{"compound": "substitutional N at the O site in amorphous HfO2 between two Ru(0001) electrodes", "system": "at interface 1, 1.4 Å away from the last atomic plane of the electrode, bonded to 3×Hf and 1×Ru, 10.5×10¹³ cm⁻²", "method": "PBEsol", "remark": "one site in one model; the defect moves or rebonds away from this site", "Bader electron transfer from the defect to the electrode": -0.14, "Bader charge on N [e]": -1.26}